DFT results

| compound | symmetry | functional | result |
|---|---|---|---|
| rhombohedral LiIrSi2O6 | #146 | DFT (PBEsol) | G_VRH 104.4 GPa; aggregate Young's modulus Y (VRH) 270.3 GPa; C11 411.7 GPa; C12 143.3 GPa; C13 130.8 GPa |
| monoclinic TiNi5 | #12 | MEAM (force field) | G_VRH 87.19 GPa; aggregate Young's modulus Y (VRH) 222.1 GPa; relative energy vs. the Cmmm polymorph 12.95 meV/atom; Hill-averaged Poisson ratio 0.273; aggregate compressional wave velocity VP 5.870 km/s; transverse sound velocity vt of the polycrystalline aggregate 3.278 km/s |